Simulation summary

crystal, case, functional, remark, final translational energy E_f of scattered Ar [eV], kinetic energy of reflected argon normalised to its impact energy (E/E_0) [%]
"hydroxylated monoclinic HfO2(-111), with 2.3 terminal OH, 2.3 bridging OH and 2.3 H2O per nm²", "one impact of a neutral 25 eV Ar atom, incident along the normal, aimed at a point 0.1 Å from the highest Hf atom, on a line that passes 1.78 Å from O 1.0 Å below the top and 0.10 Å from Hf 2.1 Å below the top, slab at 0 K", r2SCAN molecular dynamics, "not checked against measurements; the total energy wasn't well conserved; one trajectory, not a mean", 10.85, 43.4